{"compound": "tetragonal ordered Si0.5Ge0.5C", "space_group": "P-4m2", "method": "DFT (LDA)", "remark": "doubtful: it includes the strain energy of another functional's geometry", "energy of mixing ΔE_mix (reference states: SiC and GeC, both in space group F-43m) [meV atom⁻¹]": 7.057}